First-principles data

We ran r²SCAN on HSE06 geometries on the In–Cr complex (In$_\text{Si}$–Cr$_\text{i}$) in Si (charge 0, spin 5/2, about C3v symmetry, nucleus: Si with 4 Si at 2.35 to 2.36 Å, 4.5 Å from the atom with the most spin, mean of 3 alike) (remark: the isotropic part lacks core polarization) and found that its isotropic hyperfine interaction with the ²⁹Si nucleus is -3.03 MHz and its axial component b of the ²⁹Si hyperfine tensor (A∥ = a + 2b) is -0.15 MHz.

We ran r²SCAN on HSE06 geometries on Cu on Si's site in 3C-SiC (F-43m) (3C polytype, charge -1, spin 1, about C3v symmetry, nucleus: Si with 4 C at 1.84 to 1.90 Å, 3.13 Å from the atom with the most spin, mean of 3 alike) (remark: the isotropic part lacks core polarization) and found that its isotropic hyperfine interaction with the ²⁹Si nucleus is 9.10 MHz and its axial component b of the ²⁹Si hyperfine tensor (A∥ = a + 2b) is 0.25 MHz.